Simulation summary

## a-In-Zn-O (cation ratio In:Zn = 1:2), Zn atom (neighbours O at 1.92, 1.94, 2.06 and 2.09 Å; H at 1.94 Å; nearest metal Zn at 2.71 Å; 1.94 Å from the defect) at interstitial H (charge 0; as H on metal; nearest metals Zn at 1.8 Å, Zn at 1.8 Å, Zn at 1.9 Å, Zn at 2.8 Å and In at 3.2 Å)
LAK on r²SCAN geometries results
remark: a learned potential made the glass; this form is never the stable one in HSE06
integrated s spin density within the atom's PAW sphere: -0.004 electrons
spin-up minus spin-down p occupancy of the atom's PAW sphere: -0.001 electrons
spin-up minus spin-down d occupation in the atom's PAW sphere: 0.024 electrons

## a-Ga-Zn-O (cation ratio Ga:Zn = 2:1), H atom (neighbours Ga at 1.63 Å (which has 3 O), Ga at 1.84 Å (3 O); nearest O at 2.65 and 2.76 Å) at an O vacancy holding one H (charge 0; as H on metal; the missing O was bonded to 3 Ga; nearest metals Ga at 1.6 Å, Ga at 1.9 Å, Ga at 2.1 Å, Ga at 3.6 Å and Ga at 3.6 Å)
r²SCAN results
remark: a learned potential made the glass; this form is never the stable one in HSE06
integrated s spin density within the atom's PAW sphere: 0.031 electrons

## a-In-Zn-O (cation ratio In:Zn = 1:1), Zn atom (neighbours O at 1.90, 2.01, 2.02 and 2.05 Å; nearest metal In at 2.97 Å; 4.91 Å from the defect) at an O vacancy (charge +1; the missing O was bonded to 1 In and 3 Zn; nearest metals In at 1.7 Å, Zn at 2.2 Å, Zn at 2.4 Å, Zn at 2.9 Å and Zn at 3.3 Å)
LAK on r²SCAN geometries results
remark: a learned potential made the glass; it may ionize in a larger cell; this form is never the stable one in HSE06
integrated s spin density within the atom's PAW sphere: 0.002 electrons
spin-up minus spin-down p occupancy of the atom's PAW sphere: 0.002 electrons
spin-up minus spin-down d occupation in the atom's PAW sphere: 0.002 electrons

## amorphous InGaZnO_x (In/Ga/Zn molar ratio 1/1/4), O atom (neighbours Ga at 1.94 Å (which has 3 O), Zn at 1.98 Å (4 O), Ga at 2.08 Å (5 O), In at 2.22 Å (5 O); 2.76 Å from the defect) at an O vacancy (charge +1; the missing O was bonded to 1 Ga and 3 Zn; nearest metals Ga at 1.7 Å, Zn at 1.7 Å, Zn at 2.2 Å, Zn at 2.6 Å and Zn at 2.9 Å)
LAK on r²SCAN geometries results
remark: a learned potential made the glass; this form is never the stable one in HSE06
integrated s spin density within the atom's PAW sphere: 0.003 electrons
spin-up minus spin-down p occupancy of the atom's PAW sphere: 0.048 electrons